Computed values

With SevenNet-0 (machine-learned potential), we obtain for a neutral tellurium-on-tin antisite defect (Te_Sn) in MgCu2SnTe4 (P-42m, #111) (relative to the pure elements, supercell of 32 atoms) a defect formation energy of 0.83 eV.
With PET-OMat-S (machine-learned potential), we obtain for a neutral aluminum-on-iridium antisite defect (Al_Ir) (next to 4 Al and 8 Ir) in ordered Ir3In0.5Al0.5 (P4/mmm, #123) (relative to the pure elements, supercell of 32 atoms) a defect formation energy of -1.53 eV.
Calculations on a neutral silicon vacancy (V_Si) in Cu3Si2 (R-3m, #166) (supercell size: 35 atoms, chemical potential limit: Si-rich) with PBEsol yield a defect formation energy of 0.43 eV.
With HSE06, we obtain for a neutral gold-on-palladium antisite defect (Au_Pd) in PdAuSnBi (P3m1, #156) (relative to the pure elements, supercell of 36 atoms) (remark: doubtful: it includes the strain energy of another functional's geometry) a defect formation energy of 0.97 eV.
With HSE06, we obtain for a neutral Cu interstitial in Ge5Si2C (Cmm2) (32-atom cell, from the pure elements) (remark: doubtful: it includes the strain energy of another functional's geometry) a defect formation energy of 1.33 eV.
Calculations on a neutral magnesium interstitial (Mg_i) in MgCd5S2Te4 (Cm, #8) (relative to the pure elements, supercell of 24 atoms) with LDA (remark: doubtful: it includes the strain energy of another functional's geometry) yield a defect formation energy of 0.48 eV.
Calculations on neutral interstitial hydrogen (H_i) in Fe2Co5Ni5 (C2/m, #12) (relative to the pure elements, supercell of 36 atoms) with PBEsol yield a defect formation energy of -0.05 eV.
Calculations on a neutral copper-on-nickel antisite defect (Cu_Ni) in NiCuAl3 (P3m1, #156) (relative to the pure elements, supercell of 30 atoms) with SevenNet-l3i5 (machine-learned potential) yield a defect formation energy of 1.33 eV.
Calculations on a neutral Hf vacancy (site 2 of 2) in CaHf4S8 (R-3m) (26-atom cell, from the pure elements) with r2SCAN+SOC (remark: doubtful: it includes the strain energy of another functional's geometry) yield a defect formation energy of 5.71 eV.
With HSE06, we obtain for a neutral lanthanum vacancy (V_La) (site 1 of 4) in CaLa9Y2 (P4/mmm, #123) (relative to the pure elements, supercell of 24 atoms) (remark: doubtful: it includes the strain energy of another functional's geometry) a defect formation energy of 1.24 eV.
With LDA, we obtain for a neutral arsenic-on-aluminum antisite defect (As_Al) (site 3 of 3) in InGa3Al3As7 (R3m, #160) (relative to the pure elements, supercell of 42 atoms) (remark: doubtful: it includes the strain energy of another functional's geometry) a defect formation energy of 2.23 eV.
Calculations on a neutral tin vacancy (V_Sn) (next to 2 Ge and 2 Si) in Sn3Ge4Si5 (Cm, #8) (relative to the pure elements, supercell of 24 atoms) with LDA (remark: doubtful: it includes the strain energy of another functional's geometry) yield a defect formation energy of 1.62 eV.
Calculations on a neutral titanium vacancy (V_Ti) (6-fold site) in Ti3InN2 (P63/mmc, #194) (relative to the pure elements, supercell of 48 atoms) with r2SCAN yield a defect formation energy of 3.20 eV.
Calculations on a neutral gallium-on-selenium antisite defect (Ga_Se) (next to 2 Ga and 2 In) in ordered In1.5Ga1.5Se4 (R-3m, #166) (relative to the pure elements, supercell of 28 atoms) with MACE-MPA-0 (machine-learned potential) yield a defect formation energy of 1.13 eV.
With HSE06, we obtain for a neutral carbon interstitial (C_i) in HfZrCS (P-6m2, #187) (relative to the pure elements, supercell of 32 atoms) (remark: doubtful: it includes the strain energy of another functional's geometry) a defect formation energy of 3.15 eV.
Calculations on a neutral Sc interstitial in CaSc2In9 (P4/mmm) (24-atom cell, from the pure elements) with HSE06 (remark: doubtful: it includes the strain energy of another functional's geometry) yield a defect formation energy of 1.95 eV.